{"formula": "dissociation of adsorbed Ru(cyclo[C(CH2CH3)CCHCHCH]) into Ru* and cyclo[C(CH2CH3)CCHCHCH]* on Ru(10-15)", "xc": "harmonic transition-state theory on optB88-vdW//rev-vdW-DF2", "remark": "the same calculation in rev-vdW-DF2 missed its lab check on barriers; no saddle, and the path may rise further", "log10 of the forward rate constant in s⁻¹ at 200 °C": 5.8, "log10 of the forward rate constant in s⁻¹ at 300 °C": 7.1, "log10 of the forward rate constant in s⁻¹ at 400 °C": 8.0, "log10(k_rev/s⁻¹) at 300 °C, per site at unit coverages": 7.6}
{"formula": "MoOF4* + B* → MoOF3* + BF* on Mo(110) predosed to 23.2 B per nm²", "case": "surface cell area 1.12 nm²", "xc": "harmonic transition-state theory on RPBE//rev-vdW-DF2", "remark": "the barrier may be too high, as the path starts above the reactants' lowest state; the barrier may be too low, as DFT didn't follow the whole path; DFT didn't follow the whole path; may be too fast, as any rise to the separated fragments isn't counted", "log10 of the forward rate constant in site⁻¹ s⁻¹ at 200 °C and unit coverages": 7.1, "log10 of the forward rate constant in site⁻¹ s⁻¹ at 300 °C and unit coverages": 8.1, "log10 of the forward rate constant in site⁻¹ s⁻¹ at 400 °C and unit coverages": 8.8}